DFT results

At the r²SCAN level, Ba₂TiNb₄O₉ (P4/mmm) shows a density of 6.64 g/cm³, an energy above competing phases of 7 meV/atom, a cohesive energy of 6.64 eV/atom and a states at Fermi level of 0.19 per eV per atom.
At the r²SCAN+rVV10 level, CuSi₂P₃ (P3₁) shows a density of 3.32 g/cm³, an energy above competing phases of 6 meV/atom and a cohesive energy of 4.33 eV/atom.
According to r²SCAN, CoRhGa₆ (Cmmm) has a density of 7.38 g/cm³, an energy above competing phases of 10 meV/atom, a cohesive energy of 3.71 eV/atom and a states at Fermi level of 0.26 per eV per atom.
According to r²SCAN+rVV10, Co₂AlRh₃S₈ (R3m) has a density of 5.08 g/cm³, an energy above competing phases of 50 meV/atom and a cohesive energy of 4.68 eV/atom.
According to r²SCAN+rVV10, Cu₂Be₃Te₄ (P-4m2) has a density of 5.80 g/cm³, an energy above competing phases of 109 meV/atom and a cohesive energy of 3.55 eV/atom.
According to PBEsol, NH₄Ga₃F₉ (P6₃mc) has a density of 3.62 g/cm³, an energy above competing phases of 68 meV/atom and a states at Fermi level of 0.05 per eV per atom.
According to r²SCAN+rVV10, Ti5NbTe2 (P-4m2) has a density of 7.01 g/cm³, an energy above competing phases of 55 meV/atom, a cohesive energy of 4.91 eV/atom and a states at Fermi level of 1.18 per eV per atom.
At the r²SCAN+rVV10 level, InO(NO₃) (P-1) shows a density of 4.26 g/cm³, an energy above competing phases of 24 meV/atom and a cohesive energy of 4.06 eV/atom.
According to r²SCAN, Zr₉S₂ (P2₁/c) has a density of 6.48 g/cm³, an energy above competing phases of 77 meV/atom, a cohesive energy of 5.80 eV/atom and a states at Fermi level of 0.99 per eV per atom.
According to r²SCAN+U, spinel manganese gallate has a density of 5.68 g/cm³ and an energy above competing phases of -48 meV/atom.
According to r²SCAN+U, Mn₂PtO₆ (Pnnm) has a density of 7.58 g/cm³.
At the r²SCAN level, Hf₂B₂C (R-3m) shows a density of 11.85 g/cm³, an energy above competing phases of 34 meV/atom, a cohesive energy of 7.59 eV/atom and a states at Fermi level of 0.09 per eV per atom.
At the r²SCAN0 level, NaHoF4 (C2/m) shows a density of 5.67 g/cm³.
According to PBEsol, PtHg (P4/mmm) has a density of 19.15 g/cm³ and a states at Fermi level of 0.27 per eV per atom.
According to r²SCAN, Zn2AsN3 (Imm2) has a density of 5.98 g/cm³, an energy above competing phases of 44 meV/atom and a cohesive energy of 3.42 eV/atom.
At the r²SCAN level, TbInF₄ (Pmc2₁) shows a density of 5.99 g/cm³.